Crystal	Case	Functional	Remark	Result
amorphous SiO2 with 4.1 F per nm²	etch step (*O)SiF3 + *Si-F → *O-*Si + SiF4(g), where the two that stay were already bonded before the step (SiF4 leaving, with a neighbour's F; once the site has reacted with 1 HF), at the Si that starts bonded to F at 1.56, F at 1.57, F at 1.57 and O at 1.61 Å, whose 1.61 Å bond breaks, 1.45 nm² cell	HSE06-D3(BJ)//r2SCAN+rVV10	r2SCAN+rVV10 missed its lab check on desorption; one patch of a glass that a learned potential made; one site of one small amorphous model; the surface is metastable, as it has a lower form	reaction energy (to the separated products) 3.32 eV
Al(N(CH3)2)2Cl(a) → Al(N(CH3)2)2(a) + Cl(a) on Al/Cu-terminated η2-CuAl(001) in the b < c < a setting	-	rev-vdW-DF2	this method puts whole depositions too far uphill	reaction energy (each species adsorbed separately) 0.16 eV
NiCl2(ad) → NiCl(ad) + Cl(ad) on Al/Ni-terminated NiAl(110) precovered with C2H5 at 5.3 × 10¹⁴ cm⁻²	surface cell area 0.94 nm²	optB88-vdW//rev-vdW-DF2	this method puts whole depositions too far uphill; the layer rearranges into a lower form than its reference; an adsorbed state may be short-lived; the layer has a lower arrangement that the search missed	reaction energy (each species adsorbed separately) -0.80 eV
step SiH4* + F* → SiH3* + HF* on Ru(0001) with a preadsorbed F coverage of 11.8 nm⁻²	surface cell area 1.02 nm²	optB88-vdW//rev-vdW-DF2	not checked against measurements; an adsorbed state may be short-lived	reaction energy (each species adsorbed separately) -1.16 eV
reaction AlCpCl2* → AlCpCl* + Cl* on Al/Cu-terminated θ-CuAl2(101)	-	rev-vdW-DF2	this method puts whole depositions too far uphill	reaction energy (each species adsorbed separately) 0.05 eV
reaction Co(EtCp)* → Co(cyclo[C(CHCH3)CHCHCHCH])* + H* on Co/Si-terminated CoSi2(110)	-	optB88-vdW//rev-vdW-DF2	this method puts whole depositions too far uphill; the surface itself rearranges	reaction energy (each species adsorbed separately) 0.07 eV
elementary step *H2O → *OH + *H on Rh(111) in the presence of 1.9 adsorbed MeCp per nm²	surface cell area 1.57 nm²	r2SCAN+rVV10//rev-vdW-DF2	not checked against measurements; the slab's lower magnetic state isn't used	reaction energy (each species adsorbed separately) -0.27 eV
surface reaction Si3H8* → SiH3SiH2SiH2* + H* on silicon-terminated NiSi2(111) precovered with 1.7 PF3/nm²	surface cell area 1.15 nm²	optB88-vdW//rev-vdW-DF2	not checked against measurements; an adsorbed state may be short-lived	reaction energy (each species adsorbed separately) -0.68 eV